Computed values

At the r2SCAN level, V_Ga decorated with H near the a-HfO2/a-InGa3Zn2O8 interface (3.0 Å from interface 1 on the amorphous InGa3Zn2O8 side) (remark: one site in one model; the passivant doesn't stay bonded at the defect; its depth differs with its charge; this method missed its lab check) shows a length of the O-H bond, charge +1 of 0.972 Å, an ω_e of the O-H stretch, charge state +1 of 3622 1/cm, an anharmonic O-H stretch vibration wavenumber, q = +1 of 3421 1/cm, a harmonic ν̃(O–D) for defect charge +1 of 2637 1/cm and an anharmonically corrected O-D stretch wavenumber for charge state +1 of 2530 1/cm.